DFT results

trigonal B12H9Mg in P-3m1, #164
functional: the RPA on the volume (on r2SCAN's orbitals)
volume by the RPA: 10.50 Å³ per atom

FeCo2Pd3 in P-3m1
functional: DFT-r2SCAN
energy of formation: -0.03 eV/atom